amorphous In-Ga-Zn oxide (In:Ga:Zn = 3:1:1), O atom (bonded to 4 In; 2.64 Å from the defect) at an O vacancy (charge 0; the missing O was bonded to 3 In and 1 Zn; nearest metals In at 2.0 Å, In at 2.1 Å, Zn at 2.5 Å, In at 2.7 Å and Zn at 2.9 Å) by DFT-r2SCAN (remark: such values missed their lab check; a learned potential made the glass; it may ionize in a larger cell; the sign means little, as η is near 1) => quadrupole coupling C_Q of ¹⁷O 2.76 MHz, field-gradient asymmetry η 0.92
clean IrO2(110) surface with an adsorbed Cu_4 cluster, most stable cluster geometry obtained, surface reaction not included by DFT-PBEsol (remark: the same calculation in r2SCAN+rVV10 missed its lab check; the thin slab distorts) => energy per atom relative to the bulk metal 0.39 eV, binding energy per atom against free atoms (positive if bound) 3.68 eV, energy to split into adsorbed clusters of 2 and 2 atoms 0.46 eV
C (Fd-3m), Ti on C's site, net spin 1 μB at charge +1 and 0 μB at charge 0 by DFT-HSE06 (remark: such energies were too low in their lab check) => vertical emission energy if radiative (electron capture at charge +1) 4.98 eV, vertical photoionization energy (hole release from charge +1) 0.31 eV
volume diffusion of Te in fcc Rh by RPBE (remark: the same calculation in r2SCAN missed its lab check) => energy of the substitutional Te above the most stable state of Te there 0.00 eV, energy of the pair of substitutional Te and a vacancy on Rh sites above the most stable state of Te there 1.16 eV
gas-phase protonolysis of CpTa(CO)4 by N2H4, giving Ta(NH2NH)(CO)4 and CpH by ωB97X-D3(BJ) => activation entropy at 298 K and 1 bar (from separated reactants, singlet path) -182.8 J/(mol K), zero-point contribution to the activation enthalpy (from separated reactants, singlet path) -9.5 kJ/mol
bare C54-TiSi2(001), C atom (in C6H18HfN3; bonded to 3 H and N; C-N 1.45 Å) of reacted HfCp(NMe2)3 (split into C6H18HfN3 (on Si and Ti) and C5H5 (on Ti)), coverage 0.64 per nm² by r2SCAN on r2SCAN+rVV10 geometries (remark: the thin slab distorts; the surface is metastable, as it has a lower form; other products may be lower) => Bader charge of C (ground state) 0.35 e
amorphous Ga-Zn oxide (Ga:Zn = 1:1), O atom (bonded to 3 Ga at 1.83 to 2.03 Å), defect-free, quenched sample 3 by HSE06 on r2SCAN geometries (remark: such values missed their lab check; a learned potential made the glass) => quadrupole coupling C_Q of ¹⁷O 5.28 MHz
tantalum monophosphide (TaP) (I4_1md, tetragonal), free-standing (001) slab, 1.14 nm thick,, 8 atomic planes, different top and bottom terminations (top: Ta), ordered array of 9 N adatoms per nm² on the upper surface by RPBE on rescaled r2SCAN geometries (remark: not checked against measurements) => adsorption energy per N atom (against ½ N2, negative if bound, without zero-point energy) -0.82 eV